DFT results

Calculations on an N dangling bond (backed by three Ga) with O in place of the N near the interface of Al2SiO5 on GaN(0001) (1.3 Å into the GaN from interface 2, the N face, (000-1), of GaN against Al2SiO5) with HSE06 hybrid DFT (remark: one site in one model; not checked against measurements) yield a ΔE_pass vs. O2 and N2 molecules, Fermi level at the GaN midgap (exothermic < 0) of -4.17 eV.
With HSE06 hybrid DFT, we obtain for an N dangling bond backed by three Ga, with the N replaced by O, near the SiO2/polar Al0.25Ga0.75N interfaces (in the Al0.25Ga0.75N, 1.1 Å away from interface 2 with SiO2, nitrogen face (000-1)) (remark: one site in one model; not checked against measurements) a ΔE_pass vs. O2 and N2 molecules, Fermi level at the Al0.25Ga0.75N midgap (exothermic < 0) of -4.37 eV.